DFT results

[r2SCAN+U] Sr₂Co(BO₃)₂ (C2/m): highest mode slope = 4.9 cm-1/GPa, highest mode Gruneisen parameter = 0.42, least Gruneisen parameter of modes from 50 cm-1 = -0.14, bulk modulus = 106 GPa
[r2SCAN] CeFeGe₃ (I4mm): highest mode slope = 6.9 cm-1/GPa, highest mode Gruneisen parameter = 1.56, bulk modulus = 69 GPa
[r2SCAN] Ca2RuO4 (Pbca): highest mode slope = 4.5 cm-1/GPa, highest mode Gruneisen parameter = 0.90, least Gruneisen parameter of modes from 50 cm-1 = -0.8, bulk modulus = 136 GPa
[r2SCAN] ordered Hf₀.₅Ti₀.₅N (I4₁/amd): highest mode slope = 3.7 cm-1/GPa, highest mode Gruneisen parameter = 1.83, least Gruneisen parameter of modes from 50 cm-1 = 1.1, bulk modulus = 278 GPa
[r2SCAN] Sm2SCl4 (C2/c): highest mode slope = 7.8 cm-1/GPa, highest mode Gruneisen parameter = 1.34, least Gruneisen parameter of modes from 50 cm-1 = 0.9, bulk modulus = 52 GPa
[r2SCAN] Zr5Sn4 (P63/mcm): highest mode slope = 3.5 cm-1/GPa, highest mode Gruneisen parameter = 1.53, least Gruneisen parameter of modes from 50 cm-1 = 0.7, bulk modulus = 111 GPa
[r2SCAN] Ba2La2ZnW2O12 (R-3): highest mode slope = 4.2 cm-1/GPa, highest mode Gruneisen parameter = 0.57, least Gruneisen parameter of modes from 50 cm-1 = -0.07, bulk modulus = 112 GPa
[r2SCAN+rVV10] ordered Mg₀.₅Hg₀.₅Te (R3m): highest mode slope = 10.6 cm-1/GPa, highest mode Gruneisen parameter = 1.73, least Gruneisen parameter of modes from 50 cm-1 = 1.2, bulk modulus = 41 GPa